Task: estimate the r2SCAN+U result for MgNiO$_2$ (P4$_2$/mmc, #131).
Answer: highest magnetic moment on any atom 1.66 μ_B, saturation magnetisation μ_0M_s 0.00 T and energetic preference for ferromagnetism over the lowest-lying alternative ordering -108 meV per magnetic atom

Q: What does PBEsol give for Nb$_2$Mo$_2$C$_3$ (C2/m, #12)?
A: The E$_{form}$ is -0.42 eV/atom.

Q: What does r²SCAN give for TaWNi$_2$B$_2$ (Pmn2$_1$, #31)?
A: The shear modulus is 185 GPa and the E is 464 GPa.

Q: What does phonons alone in PBEsol, at 300 K, with spin-orbit coupling give for ScMgCu$_2$ (Fm-3m, #225)?
A: The electron-phonon resistivity at 300 K (SOC included) is 14.14 μΩ-cm and the electron mean free path at 300 K including spin-orbit coupling is 6.8 nm.